First-principles data

compound & case & functional & remark & infrared intensity per cell for polarization perpendicular to the surface [km/mol] \\
\hline
α-cristobalite SiO2(101) with 4.9 single silanols per nm² & band of the O-H stretch of weakly hydrogen-bonded OH bonded to Si (the lower in wavenumber of 2 such; one mode per cell) at the reacting site after the step O-H* + BCl3 → O-BCl2* + HCl, 1.6 nm² cell & rev-vdW-DF2 & not checked against measurements; the product may have lower forms & 120 \\